Calculated properties

P4N3Cl11 (R3), S substituting for N, 1 in 6; r²SCAN; M_tot per cell 1 μB; largest on-site spin moment 0.232 μB
Ga4Al4NP7 (Cm), neutral P vacancy (site 3 of 7), 32-atom cell; AK13 (remark: doubtful: the moment doesn't fit the electron count, so bands are partly filled on this k-mesh); M_tot per cell 0.555 μB; largest on-site spin moment 0.114 μB
SrTiF5 (C2/c), neutral fluorine interstitial, 28 atoms per supercell; r²SCAN; M_tot per cell 3 μB; largest on-site spin moment 0.707 μB
Na2HgSe2 (I4/mmm), neutral Hg vacancy, 25-atom cell; r²SCAN; M_tot per cell 2 μB; largest on-site spin moment 0.372 μB
ZnAl6SnN8 (P-42m), Pb substituting for Al (site 3 of 3), 1 in 12; rVV10 (remark: doubtful); M_tot per cell 0.109 μB; largest on-site spin moment 0.017 μB
InGaAl4P6 (P3m1), zinc incorporated on the indium sublattice, sublattice concentration 1/4; r²SCAN (remark: doubtful: the moment doesn't fit the electron count, so bands are partly filled on this k-mesh); M_tot per cell 0.556 μB; largest on-site spin moment 0.084 μB
LaSe2 (Pma2), arsenic incorporated on the selenium sublattice (site 4 of 4), sublattice concentration 1/16; GGA-PBEsol (remark: doubtful); M_tot per cell 0.251 μB; largest on-site spin moment 0.037 μB
VSe2, iodine incorporated on the selenium sublattice in a sheet, sublattice concentration 1/24; DFT-LDA (remark: doubtful: the moment doesn't fit the electron count, so bands are partly filled on this k-mesh); M_tot per cell 6.898 μB; largest on-site spin moment 0.622 μB
rocksaline MgMoN2, gold incorporated on the molybdenum sublattice, sublattice concentration 1/8; BEEF-vdW (remark: doubtful); M_tot per cell 0.249 μB; largest on-site spin moment 0.058 μB
CsAlTe2 (I4/mcm), germanium incorporated on the aluminum sublattice, sublattice concentration 1/8; GGA-PBEsol (remark: doubtful: the moment doesn't fit the electron count, so bands are partly filled on this k-mesh); M_tot per cell 0.782 μB; largest on-site spin moment 0.097 μB
La3Cu2BiO8 (P4mm), cobalt incorporated on the copper sublattice (site 1 of 2), sublattice concentration 1/4; DFT-LDA (remark: doubtful); M_tot per cell 0.000 μB
Li2FeAlO4 (Pmn2_1), neutral lithium vacancy, 32 atoms per supercell; GGA-PBEsol; M_tot per cell 19 μB; largest on-site spin moment 3.744 μB
CaZr2TeO8 (Cmmm), P substituting for O (next to 1 Ca, 1 Te and 1 Zr), 1 in 16; r²SCAN; M_tot per cell 1 μB; largest on-site spin moment 0.194 μB
CaAuP (P6_3/mmc), tin incorporated on the phosphorus sublattice, sublattice concentration 1/8; MS2 (remark: doubtful); M_tot per cell 0.469 μB; largest on-site spin moment 0.071 μB
Ru2IrCo (P-6m2), Pt substituting for Co, 25% Pt; GGA-PBEsol (remark: doubtful); M_tot per cell 2.408 μB
rhombohedral BiFeO3 (R3c), K substituting for Bi, 1 in 8; rev-vdW-DF2; M_tot per cell 1.999 μB; largest on-site spin moment 3.575 μB